Within r2SCAN, Cr substituting for Ga (Cr_Ga) in monoclinic gallium(III) oxide (on the Ga site with 4 O neighbours at a mean 1.84 Å, net spin 0 μB at charge +3 and 1 μB at charge +2) (remark: one charge would lose its carrier to a band) is found to have a mass-weighted atomic displacement between the relaxed +3 and +2 charge states of 2.00 amu^½ Å and a maximum atomic displacement between charge states +3 and +2 of 0.13 Å. Within harmonic transition-state theory on r²SCAN+rVV10//rev-vdW-DF2, adsorbed Si2H6 + adsorbed Cl → adsorbed SiH3SiH2 + adsorbed HCl on Si-terminated tetragonal MoSi2(112) (remark: the same calculation in rev-vdW-DF2 missed its lab check on barriers) is found to have a log10 of the forward rate constant in s⁻¹ at 200 °C, per site at unit coverages of -3.0, a log10 of the forward rate constant in s⁻¹ at 300 °C, per site at unit coverages of -0.4, a log10 of the forward rate constant in s⁻¹ at 400 °C, per site at unit coverages of 1.5 and a 300 °C reverse rate constant per site at unit coverages, log10(k/s⁻¹) of 4.5. Within PBEsol ΔSCF on r²SCAN+rVV10 geometries, a Hf atom (in Cl4H5HfN3Ta; bonded to 3 N, and to 4 N of the surface) of the adsorbed product of the step Hf-N-H* + TaCl5 → Hf-N-TaCl4* + HCl (earlier: HfCl4 binds at N-H and loses Cl as HCl, then NH3 replaces the grafted group's Cl with NH2, releasing HCl (three times)) on NH2/NH-terminated β-Si3N4(0001) with 6.0 NH2 nm⁻² and 6.0 NH nm⁻² (coverage 0.67 per nm²) (remark: not checked against measurements; the product may have lower forms; less sure for a transition metal in a compound) is found to have a hafnium 4f7/2 core-electron binding energy shift (ΔCEBE) from Hf bonded to 4 Cl in gaseous HfCl4 of -4.86 eV. Within r²SCAN+rVV10, the etch step *Ti + *F → TiF(g) (the Ti is an adatom, and takes F from the terrace) on Ti(0001) with 0.8 F/nm² on the terrace (1.19 nm² cell) (remark: not checked against measurements; a higher saddle may lie on the way; r2SCAN+rVV10's magnetism here may be an artefact; the open-shell product is less sure) is found to have an effective barrier including desorption, defined as the largest rise from any state to a later state of 4.48 eV. Within r²SCAN+rVV10, the Y_Hf–V_O defect pair at a 90° head-to-tail domain wall on the (011) plane of ferroelectric Hf0.5Zr0.5O2 (Pca21) (a twin that exchanges b and c, by the operation (a,c,b), cations ordered in planes that alternate along a, charge +1, defect at (0, 0, 0) and (0.25, -0.25, -0.25) of the non-polar parent's cell, 3-fold O site, one defect per 75 Å² of wall) (remark: not checked against measurements; the periodic cell distorts the wall's potential step; uncorrected for its images' field, which can attract the wall) is found to have a magnitude of the defect energy difference between the two domains of 0.000 eV. The reaction Si-O + HCl → Si-Cl + H-O of one molecule with one Si-O bond in carbon-doped oxide (SiCOH) with one CH3 for every three Si (amorphous Si30C10O55H30 model) (lowest found in a search over such bonds) was studied in PBE0-D3(BJ) on r²SCAN+rVV10 geometries (remark: barely checked against measurements; the glass is a bond-switching model; probably about 0.2 eV too low, to judge by coupled cluster on molecules), where its reaction barrier measured from the free molecule and the empty glass equals 0.78 eV. Within LAK on r²SCAN geometries, a Ga atom (neighbours O at 1.75, 1.83 and 1.83 Å; nearest metal Zn at 2.66 Å; 2.08 Å from the defect) at an O vacancy holding one H (charge 0; as H on metal; the missing O was bonded to 2 Ga and 2 Zn; nearest metals Zn at 1.9 Å, Ga at 2.1 Å, Ga at 2.1 Å, Zn at 2.3 Å and Zn at 3.2 Å) in amorphous Ga-Zn oxide (Ga:Zn = 1:1) (remark: not checked against measurements; a learned potential made the glass; the isotropic part lacks core polarization; this form is never the stable one in HSE06) is found to have an A_iso(⁶⁹Ga) of 377 MHz, a principal value of A(⁶⁹Ga) with the smallest magnitude of 321 MHz, a ⁶⁹Ga hyperfine coupling Ayy (intermediate-magnitude principal value) of 322 MHz and a principal ⁶⁹Ga HFCC (largest in magnitude) of 489 MHz. the second intermediate in the aqueous cleavage of the Si-N bond of SiF3-N(SiH3)2 (a cluster model of silicon nitride) by water (3 further explicit waters, in pure water, associative path; at this point: adduct) was studied in ωB97M-V/SMD//B3LYP-D4, where its Wiberg bond index (WBI) for the Si-N bond to the departing group equals 0.43, its IAO charge on the central Si atom equals 2.00 e, its IAO charge on the leaving N equals -1.11 e and its new-bond Si–O Wiberg index equals 0.74. The ligand transfer F* + BCl3 → Cl* + BFCl2, which hands Cl to a top Zr atom (originally bonded to 5 F and 3 O) on fluorinated (-111) surface of monoclinic ZrO2 with 18.0 F atoms per nm² (1.33 nm² cell) was studied in rev-vdW-DF2//r²SCAN+rVV10 (remark: not checked against measurements; includes a rearrangement after desorption; the starting site has a lower form; the surface is metastable, as it has a lower form), where its E_des of the gaseous product equals -0.37 eV. Within r²SCAN-D4//PBE0-D3(BJ), the gas-phase reaction CaI2 → CaI + I (remark: not checked against measurements) is found to have a bond dissociation enthalpy at 298 K of 357.6 kJ/mol. Within harmonic transition-state theory on optB88-vdW//rev-vdW-DF2, cyclopentadienyl transfer from adsorbed Al(CH3CH(CH2)CH3)(Cp) to the Al/Sc-terminated Al3Sc(111) surface to leave adsorbed Al(CH3CH(CH2)CH3) (remark: the same calculation in rev-vdW-DF2 missed its lab check on barriers) is found to have a log10 of the forward rate constant in s⁻¹ at 200 °C of 10.4, a log10 of the forward rate constant in s⁻¹ at 300 °C of 10.8, a log10 of the forward rate constant in s⁻¹ at 400 °C of 11.0 and a 300 °C reverse rate constant per site at unit coverages, log10(k/s⁻¹) of 3.3. Within r2SCAN, the Cl-for-O substitution in amorphous In-Zn oxide with 1 In to every 2 Zn (mean over sites, Fermi level at the conduction band minimum, against ½Cl2 and ½O2) (remark: a learned potential made the glass; not checked against measurements) is found to have an E^f (q = +1) of 0.93 eV. Within PBE0-D3(BJ)//ωB97X-D3(BJ), the gas-phase dissociative ionization e⁻ + Ga(NHMe)3 → Ga(NHMe)2⁺ + NHMe + 2 e⁻ (remark: not checked against measurements) is found to have a 0 K thermochemical threshold energy of 9.68 eV. Within collision-limit rate theory on PBE0-D3(BJ)//ωB97X-D3(BJ), the gas-phase ligand exchange HfF4 + Al(CH3)3 → Hf(CH3)F3 + Al(CH3)2F (remark: not checked against measurements; no saddle was found, and the real rate may be far lower; the pair may be trapped as a complex) is found to have a log10 of an upper limit on the rate constant (cm³ molecule⁻¹ s⁻¹) at 100 °C in the high-pressure limit of -10.2, a log10 of an upper limit on the rate constant (cm³ molecule⁻¹ s⁻¹) at 200 °C in the high-pressure limit of -9.9, a log10 of an upper limit on the rate constant (cm³ molecule⁻¹ s⁻¹) at 300 °C in the high-pressure limit of -9.7 and a log10 of an upper limit on the rate constant (cm³ molecule⁻¹ s⁻¹) at 400 °C in the high-pressure limit of -9.6. Within HSE06 (partly with r²SCAN force constants) + T-matrix and Boltzmann transport, Mn substituting for In (Mn_In) in zinc blende indium(III) phosphide (charge -1, 5 unpaired electrons, no free-carrier scattering, 1e20 defects/cm³) (remark: the same calculation in r2SCAN missed its lab check on dopants that give free carriers; the defect's scattering is probably a little low; leaves out scattering by the defect's spin or reorientation; the change in the bonds probably reaches beyond the atoms calculated) is found to have a loss of lattice thermal conductivity (LTC) at 300 K of 44 % and an excess thermal resistivity at 300 K of 11 m K/kW. Within r²SCAN on r²SCAN+rVV10 geometries, a free-standing (10-10) film of 4 cation layers cut from wurtzite (P63mc) ZnO (bare) (remark: not checked against measurements) is found to have a specific surface energy (mean of both faces) of 1.1 J/m^2, an energy referenced to the bulk hexagonal wurtzite (P63mc) crystal of 292.5 meV per cation and a size of the vacuum-level shift from one face to the other of 0.01 eV. the gas-phase addition Ta((CH3)3CN)(N(CH3)2)3 + H2 → TaH((CH3)3CNH)(N(CH3)2)3 was studied in PBE0-D3(BJ)//ωB97X-D3(BJ) (remark: not checked against measurements), where its heat of reaction ΔH at 298 K equals 11.9 kJ/mol. Within LDA on r²SCAN+rVV10 geometries, a free-standing (100)-oriented anatase TiO2 film (I41/amd, 8 cation layers thick) (2×1 cell, with 7 H2O taken up on each face per 72 Å² cell) (remark: the same calculation in r2SCAN+rVV10 missed its lab check) is found to have a specific surface energy (mean of both faces, relative to the crystal and free H2O at 0 K) of -1.0 J/m^2 and an energy of adsorption on the initially bare film, per H2O (negative when energetically favoured) of -1.207 eV. Within optB88-vdW//r²SCAN+rVV10, the reaction HexSH → C6H13S* + H* (by C-H scission; HexSH = hexanethiol) on bare Ru(0001) (1.01 nm² cell) (remark: not checked against measurements) is found to have an annealed-surface reaction energy, separated reactants to adsorbed products of -2.03 eV. Within HSE06 ΔSCF, the mean line of the regular O atoms inside the β-Ga2O3 in a stack of a-SiO2/β-Ga2O3(010) (remark: one small model of the interface) is found to have a core-level O 1s binding energy (from the valence band maximum of β-Ga2O3, calibrated to one measured line) of 527.87 eV. a missing N atom near the SiO2-on-Si3N4 interface (5.8 Å into the amorphous Si3N4 from interface 1, at a site bonded to 3 Si, Fermi level at the VBM of amorphous Si3N4, against N2 molecules) was studied in HSE06 (remark: one site in one model; includes a wider rearrangement of the stack; not checked against measurements), where its defect formation energy E_f for q = +1 equals 0.72 eV, its defect formation energy E_f for q = 0 equals 2.80 eV and its defect formation energy E_f for q = -3 equals 13.37 eV. Within r2SCAN, an O atom (bonded to 2 In, 1 Ga and 1 Zn; 2.82 Å from the defect) at an O vacancy holding two H (charge +2; as one H on metal and a hydroxyl; the missing O was bonded to 2 In and 1 Zn; nearest metals In at 2.0 Å, In at 2.1 Å, Zn at 2.3 Å, In at 3.2 Å and Zn at 3.3 Å) in amorphous oxide with a metal composition of In:Ga:Zn = 5:1:3 (remark: not checked against measurements; a learned potential made the glass; without the cell's charged background, about 0.2 eV higher per unit of positive charge; with the core hole its sign may differ) is found to have an initial-state ΔBE(O 1s) vs. the O mean in the defect-free film of 0.79 eV and an O 1s BE shift (initial state only, same atom, defective minus pristine) of 0.07 eV. Within HSE06, N_O near the interface of an a-SiO2 layer on a-InGaZnO4 (model #2) (3.5 Å into the amorphous InGaZnO4 from interface 1) (remark: one site in one model; a metastable level; this method missed its lab check) is found to have a thermodynamic charge-state transition energy (+1/0) measured from the valence band top of amorphous InGaZnO4 of 1.50 eV and a thermodynamic charge-state transition energy (0/-1) measured from the valence band top of amorphous InGaZnO4 of 0.97 eV. the gas-phase dissociation TeMe2⁺ → TeMe⁺ + CH3 was studied in ωB97M-V//ωB97X-D3(BJ) (remark: not checked against measurements), where its ΔE_diss(0 K) equals 2.78 eV.